Simulation summary

Ti2VMo2 (space group I4mm) / r²SCAN / largest atomic moment: 0.98 μB / magnetisation: 0.00 T / size of the spin polarisation at Fermi level: 0.00 % / lead of parallel spins over the best other order: -30.3 meV per magnetic atom
Er6MnTe2 (space group P-62m) / r²SCAN / mean ε2 of the transitions between bands from 800 to 2500 nm: 29.7 / mean absorption of a small sphere in water from 700 to 1350 nm: 5.7 μm² per μm³ / mean absorption of a small sphere in water from 400 to 700 nm: 19.6 μm² per μm³